First-principles data

| Crystal | Case | Functional | Remark | Result |
|---|---|---|---|---|
| hydroxylated α-quartz SiO2(0001) (9.7 geminal silanols per nm²) with 6.3 OH per nm² exchanged for Cl | A = 1.44 nm² per surface cell | rev-vdW-DF2//r2SCAN+rVV10 | a rebuilt layer, which a real surface needn't reach | vacuum level offset between the modified and unmodified surfaces (modified minus unmodified), referenced to the bulk-like region of the slab 0.32 eV |
| baddeleyite-type HfO2 | Lu(Hf)-Y(Hf) pair, most stable geometry for each charge state | DD-r2SCAN | the pair may not be bound; not checked against measurements | relaxation volume for q = -2, EF at the VBM 14.6 Å3; relaxation volume of the defect with charge -2, electron chemical potential at the CBM 12.1 Å3; strain derivative of the defect formation energy, dE_f/dε, for biaxial tension in the (001) plane, q = -2, EF at the VBM -282 meV/%; linear coefficient of E_f(ε) for uniaxial stress in the [100] direction, ε > 0 in tension, charge state -2, εF at the VBM -160 meV/% |